Calculated properties

| Formula | Symmetry | Case | Functional | Remark | Result |
|---|---|---|---|---|---|
| one W atom replacing an N atom in the topmost plane of the TiN(100) surface | - | W relaxes off the site | BEEF-vdW on rescaled rev-vdW-DF2 geometries | the same calculation in rev-vdW-DF2 missed its lab check on pure metals | E_f(W_N) with μ_W from bulk W and μ_N = E(NH3, g) − 3/2 E(H2) 5.58 eV; segregation energy relative to the equivalent site 4.3 Å below the surface (negative if this site is favored) -5.04 eV |
| ordered ZnSe0.25S0.75 | P-43m | Ti at an interstitial site (Ti_i), an ordered alloy | DD-RSH-CAM | - | nearest-neighbour Ti–S distance, charge state +3 2.57 Å; nearest-neighbour Ti–S distance, charge state +2 2.62 Å; nearest-neighbour Ti–Zn distance, charge state +1 2.64 Å |